Calculated properties

neutral aqueous hydrolysis of Al(OH)2(H2O)–AsH2 (a cluster mimicking AlAs) at the Al–As bond, 3 further explicit waters, in pure water, hydrolysis | ωB97M-V/C-PCM//B3LYP-D4 (remark: this method missed its lab check; the metal has fewer neighbors than in many solids, so may react far more easily than its film; the metal may hold too few waters; ωB97M-V's barriers on metals are below measured ones) | ΔG‡ at 25 °C (maximum rise in G from the reactants or any prior minimum) 41.7 kJ mol⁻¹ | log10 of the pseudo-first-order Eyring rate constant per bond in s⁻¹ at 25 °C in pure water 5.5
oxidative attack of HO2⁻ on the Si–Si bond of the SiH2(SiH3)–SiH3 cluster model of Si in water, 2 further explicit waters, etchant at 1 mol/L, multistep oxidation | LC-ωPBE-D3(BJ)/SMD//B3LYP-D4 (remark: this method missed its lab check) | ΔG‡ at 25 °C (maximum rise in G from the reactants or any prior minimum) 86.5 kJ mol⁻¹ | log10 of the Eyring rate constant per bond (s⁻¹) at 25 °C and 1 M etchant -2.4
hydrolytic cleavage of the hafnium–oxygen bond of the HfO2 model compound Hf(OH)3-OHf(OH)3 by H3O⁺ in aqueous acid, 2 further explicit waters, etchant at 1 mol/L, hydrolysis | r2SCAN-D4/SMD//B3LYP-D4 (remark: this method missed its lab check; the metal has fewer neighbors than in many solids, so may react far more easily than its film; the metal may hold too few waters; ωB97M-V's barriers on metals are below measured ones; forms with a further bridge, which can be much lower, were left out) | ΔG‡ at 25 °C (maximum rise in G from the reactants or any prior minimum) 52.9 kJ mol⁻¹ | log10 of the Eyring rate constant per bond (s⁻¹) at 25 °C and 1 M etchant 3.5
reaction of the F⁻ anion with Ga(OH)2(H2O)–OGa(OH)2(H2O) (model compound for Ga2O3) that cleaves the Ga–O linkage in water, 3 further explicit waters, etchant at 1 mol/L, a path on which the metal first binds the new group | ωB97M-V/C-PCM//B3LYP-D4 (remark: this method missed its lab check; the metal has fewer neighbors than in many solids, so may react far more easily than its film; the metal may hold too few waters; ωB97M-V's barriers on metals are below measured ones; forms with a further bridge, which can be much lower, were left out) | ΔG‡ at 25 °C (maximum rise in G from the reactants or any prior minimum) 21.6 kJ mol⁻¹ | log10 of the Eyring rate constant per bond (s⁻¹) at 25 °C and 1 M etchant 9.0
breaking of the Si-N bond in a cluster model of SiCN, Si(OH)3-N(CH3)SiH3, on reaction with H3PO4 in the aqueous phase, 3 further explicit waters, etchant at 1 mol/L, associative path | LC-ωPBE-D3(BJ)/SMD//B3LYP-D4 (remark: this method missed its lab check; ωB97M-V's Si-N barriers are far below those from measured etch rates) | ΔG‡ at 25 °C (maximum rise in G from the reactants or any prior minimum) 32.9 kJ mol⁻¹ | log10 of the Eyring rate constant per bond (s⁻¹) at 25 °C and 1 M etchant 7.0
hydrolytic cleavage of the germanium–silicon bond of the SiGe model compound GeH2(OH)-SiH3 by H3O⁺ in aqueous acid, 3 further explicit waters, etchant at 1 mol/L, an alternative to the lowest path found, associative path | ωB97M-V/SMD//B3LYP-D4 (remark: this method missed its lab check; rough, as a constrained structure stands in for a saddle; probably too high, as the hydronium must stay beside the bond; ωB97M-V's barriers for Ge and SiGe are far above those from measured etch rates) | ΔG‡ at 25 °C (maximum rise in G from the reactants or any prior minimum) 202.7 kJ mol⁻¹
breaking of the Ga-N bond in a cluster model of GaN, GaCl2(H2O)-NHGa(OH)2(H2O), on reaction with HCl in the aqueous phase, 3 further explicit waters, etchant at 1 mol/L, its parts already together, a path on which the metal first binds the new group | ωB97M-V/C-PCM//B3LYP-D4 (remark: this method missed its lab check; the metal has fewer neighbors than in many solids, so may react far more easily than its film; the metal may hold too few waters; ωB97M-V's barriers on metals are below measured ones; forms with a further bridge, which can be much lower, were left out) | ΔG‡ at 25 °C (maximum rise in G from the reactants or any prior minimum) 61.0 kJ mol⁻¹ | per-bond log10 TST rate (rate in s⁻¹) for 1 M preassociated etchant at T = 25 °C 2.1
neutral aqueous hydrolysis of TaO(OH)2–OTaO(OH)2 (a cluster mimicking Ta2O5) at the Ta–O bond, 3 further explicit waters, in pure water, hydrolysis | ωB97M-V/C-PCM//B3LYP-D4 (remark: this method missed its lab check; the metal has fewer neighbors than in many solids, so may react far more easily than its film; the metal may hold too few waters; ωB97M-V's barriers on metals are below measured ones; forms with a further bridge, which can be much lower, were left out) | ΔG‡ at 25 °C (maximum rise in G from the reactants or any prior minimum) 68.7 kJ mol⁻¹ | log10 of the pseudo-first-order Eyring rate constant per bond in s⁻¹ at 25 °C in pure water 0.8
Si–N bond cleavage by water, assisted by acetic acid, in the aqueous phase for the silicon nitride cluster Si(NH2)3–N(SiH3)2, 3 further explicit waters, etchant at 1 mol/L, associative path | ωB97M-V/C-PCM//B3LYP-D4 (remark: this method missed its lab check; probably overstates the barrier, as another protonated group would leave first; ωB97M-V's Si-N barriers are far below those from measured etch rates) | overall free-energy barrier ΔG‡ (25 °C, largest climb from the reactants or any earlier minimum, even an off-pathway one) 59.2 kJ mol⁻¹ | log10 of the Eyring rate constant per bond (s⁻¹) at 25 °C and 1 M etchant 2.4
HF-aided aqueous reaction of water with the SiO2 model cluster SiF3-OSi(OH)3 that breaks the Si–O bond, 3 further explicit waters, etchant at 1 mol/L, associative path | LC-ωPBE-D3(BJ)/SMD//B3LYP-D4 (remark: this method missed its lab check; another of the molecules may react from a side branch more easily) | ΔG‡ at 25 °C (maximum rise in G from the reactants or any prior minimum) 39.8 kJ mol⁻¹ | log10 of the Eyring rate constant per bond (s⁻¹) at 25 °C and 1 M etchant 5.8
aqueous cleavage of the Si-Si bond of SiF3-SiH2CH3 (a cluster model of carbon-doped silicon) by water, 3 further explicit waters, in pure water, associative path | PBE0-D3(BJ)/SMD//B3LYP-D4 (remark: this method missed its lab check; a lower path may exist) | ΔG‡ at 25 °C (maximum rise in G from the reactants or any prior minimum) 127.7 kJ mol⁻¹ | log10 of the pseudo-first-order Eyring rate constant per bond in s⁻¹ at 25 °C in pure water -9.6
Ge–Ge bond-breaking reaction of NH4⁺/HF2⁻ with GeH2(OH)-GeH3, a cluster model for germanium, in water, 3 further explicit waters, etchant at 1 mol/L, its parts already together, an alternative to the lowest path found, associative path | r2SCAN-D4/SMD//B3LYP-D4 (remark: this method missed its lab check; rough, as a constrained structure stands in for a saddle; ωB97M-V's barriers for Ge and SiGe are far above those from measured etch rates) | ΔG‡ at 25 °C (maximum rise in G from the reactants or any prior minimum) 130.6 kJ mol⁻¹
Si-F acid hydrolysis of Si(SiH3)3-F with H3O⁺ (halogen-etched Si cluster model, aqueous), 2 further explicit waters, etchant at 1 mol/L, direct path with no adduct | LC-ωPBE-D3(BJ)/SMD//B3LYP-D4 (remark: this method missed its lab check; probably too high, as the hydronium must stay beside the bond) | ΔG‡ at 25 °C (maximum rise in G from the reactants or any prior minimum) 75.3 kJ mol⁻¹ | log10 of the Eyring rate constant per bond (s⁻¹) at 25 °C and 1 M etchant -0.4
attack of F⁻(aq) that cleaves the Ti–O linkage in TiF3–OSi(OH)3 (a molecular model of titanium silicate), 3 further explicit waters, etchant at 1 mol/L, an alternative to the lowest path found, a path on which the metal first binds the new group | r2SCAN-D4/SMD//B3LYP-D4 (remark: this method missed its lab check; the vibrations don't confirm a saddle; the metal has fewer neighbors than in many solids, so may react far more easily than its film; the metal may hold too few waters; ωB97M-V's barriers on metals are below measured ones; forms with a further bridge, which can be much lower, were left out) | ΔG‡ at 25 °C (maximum rise in G from the reactants or any prior minimum) 47.3 kJ mol⁻¹
the aqueous cleavage of the Si-N bond of Si(OSiH3)3-NHSiH3 (a cluster model of silicon oxynitride) by HF with HCl, 3 further explicit waters, etchant at 1 mol/L, its parts already together, associative path | LC-ωPBE-D3(BJ)/SMD//B3LYP-D4 (remark: this method missed its lab check; ωB97M-V's Si-N barriers are far below those from measured etch rates) | ΔG‡ at 25 °C (maximum rise in G from the reactants or any prior minimum) 36.8 kJ mol⁻¹ | per-bond log10 TST rate (rate in s⁻¹) for 1 M preassociated etchant at T = 25 °C 6.4
aqueous cleavage of the Si-C bond of Si(OH)2-CH2 in the ring Si(OH)2CH2(SiH2CH2) (a cluster model of SiC or SiCO) by OH⁻, 3 further explicit waters, etchant at 1 mol/L, associative path | DLPNO-CCSD(T)/CBS//B3LYP-D4 plus ωB97M-V/SMD solvation (remark: this method missed its lab check) | ΔG‡ at 25 °C (maximum rise in G from the reactants or any prior minimum) 50.6 kJ mol⁻¹ | log10 of the Eyring rate constant per bond (s⁻¹) at 25 °C and 1 M etchant 3.9
the aqueous cleavage of the In-O bond of In(OH)2(H2O)-OSi(OH)3 (a cluster model of a silicate of In) by HF with H3O⁺, 3 further explicit waters, etchant at 1 mol/L, its parts already together, a path on which the metal first binds the new group | ωB97M-V/C-PCM//B3LYP-D4 (remark: this method missed its lab check; the metal has fewer neighbors than in many solids, so may react far more easily than its film; the metal may hold too few waters; ωB97M-V's barriers on metals are below measured ones; forms with a further bridge, which can be much lower, were left out) | ΔG‡ at 25 °C (maximum rise in G from the reactants or any prior minimum) 35.9 kJ mol⁻¹ | per-bond log10 TST rate (rate in s⁻¹) for 1 M preassociated etchant at T = 25 °C 6.5
Si(SiH3)3–Cl + HF reaction in water (Si–Cl cleavage, cluster model of Si following a halogen etch), 6 further explicit waters, etchant at 1 mol/L, associative path | r2SCAN-D4/SMD//B3LYP-D4 (remark: this method missed its lab check; rough, as its top isn't a saddle) | ΔG‡ at 25 °C (maximum rise in G from the reactants or any prior minimum) 35.3 kJ mol⁻¹ | log10 of the Eyring rate constant per bond (s⁻¹) at 25 °C and 1 M etchant 6.6
cleavage of the Si–O bond in the Sn silicate model cluster SiF3-OSn(OH)3 by aqueous HF, 3 further explicit waters, etchant at 1 mol/L, associative path | r2SCAN-D4/SMD//B3LYP-D4 (remark: this method missed its lab check; the metal has fewer neighbors than in many solids, so may react far more easily than its film; the metal may hold too few waters; forms with a further bridge, which can be much lower, were left out) | ΔG‡ at 25 °C (maximum rise in G from the reactants or any prior minimum) 28.1 kJ mol⁻¹ | log10 of the Eyring rate constant per bond (s⁻¹) at 25 °C and 1 M etchant 7.9
Si(CH3)2-O Si-O bond of the ring Si(CH3)2O(SiH2O) (a low-k organosilicate cluster model) cleaved by HF in water, 3 further explicit waters, etchant at 1 mol/L, associative path | LC-ωPBE-D3(BJ)/SMD//B3LYP-D4 (remark: this method missed its lab check; a structure keeps a stray imaginary mode) | ΔG‡ at 25 °C (maximum rise in G from the reactants or any prior minimum) 38.9 kJ mol⁻¹ | log10 of the Eyring rate constant per bond (s⁻¹) at 25 °C and 1 M etchant 6.0
aqueous etch step in which acetic acid breaks the Mo-O bond of the MoO3 model cluster MoO2(OH)-OMoO2OH, 3 further explicit waters, etchant at 1 mol/L, a path on which the metal first binds the new group | ωB97M-V/C-PCM//B3LYP-D4 (remark: this method missed its lab check; the metal has fewer neighbors than in many solids, so may react far more easily than its film; the metal may hold too few waters; ωB97M-V's barriers on metals are below measured ones; forms with a further bridge, which can be much lower, were left out) | ΔG‡ at 25 °C (maximum rise in G from the reactants or any prior minimum) 57.3 kJ mol⁻¹ | log10 of the Eyring rate constant per bond (s⁻¹) at 25 °C and 1 M etchant 2.8
aqueous Si-Si bond cleavage of SiH2-Si by water with H3PO4 assisting, ten-atom silicon cage capped with H, edge site, as on the (100) face (cluster model), 3 further explicit waters, etchant at 1 mol/L, an alternative to the lowest path found, direct path with no adduct | LC-ωPBE-D3(BJ)/SMD//B3LYP-D4 (remark: this method missed its lab check) | ΔG‡ at 25 °C (maximum rise in G from the reactants or any prior minimum) 139.9 kJ mol⁻¹
scission of the boron–oxygen bond of BF2-OSi(OH)3, a cluster model of borosilicate glass, by a pair of HF molecules in water, 3 further explicit waters, etchant at 1 mol/L, its parts already together, associative path | LC-ωPBE-D3(BJ)/SMD//B3LYP-D4 (remark: this method missed its lab check; rough, as its top isn't a saddle) | ΔG‡ at 25 °C (maximum rise in G from the reactants or any prior minimum) 83.4 kJ mol⁻¹ | per-bond log10 TST rate (rate in s⁻¹) for 1 M preassociated etchant at T = 25 °C -1.8
reaction of the SiO2 model cluster Si(OSiH3)(OH)2-OH with two molecules of HF in water that breaks the Si–O bond, 3 further explicit waters, etchant at 1 mol/L, its parts already together, an alternative to the lowest path found, associative path | ωB97M-V/SMD//B3LYP-D4 (remark: this method missed its lab check) | ΔG‡ at 25 °C (maximum rise in G from the reactants or any prior minimum) 63.5 kJ mol⁻¹